DFT results

| compound | symmetry | case | theory | remark | theoretical band-gap energy [eV] | measured |
|---|---|---|---|---|---|---|
| KICl2 | R-3m | - | GW (G0W0 from PBE) | - | 4.3 | - |
| B3 AlP | - | +1.6% (110) biaxial strain | WC | - | 1.3 | unstrained AlP (zinc blende, F-43m): band gap 2.43 eV (298 K) |
| rock-salt BaS | Fm-3m | -0.8% biaxial strain in the (110) plane | GW (G0W0 from PBE) | - | 3.4 | unstrained BaS (rock salt, Fm-3m): band gap 3.8 eV (indirect) |
| MgTe2 | Pa-3 | on the lattice of RuTe2 | HSE | doubtful: the step to a band edge, which was taken from another method's bands, may not hold here | 0.7 | - |